Calculated properties

rev-vdW-DF2 gives the SiH4* + I* -> SiH3* + HI* step on the Si-terminated tetragonal MoSi2(112) slab (remark: this method missed its lab check) an activation barrier from reactants adsorbed at infinite separation of 1.11 eV.